Simulation summary

initially clean Si(100)-p(2×2) (asymmetric dimers) with 5.1 Cl/nm² added, recoil ejection of SiCl from the surface, kick along the outward normal to the group SiCl as a whole, which has 3 Si-Si bonds to the surface and whose Si lies 1.94 Å below the highest atom, 1.18 nm² cell at 0 K, one trajectory after a recoil of 9.406 eV by r2SCAN molecular dynamics -> kinetic energy of SiCl along the surface normal at t = 117.52 fs 0.88 eV, kinetic energy of SiCl along the surface normal at t = 151.04 fs 0.69 eV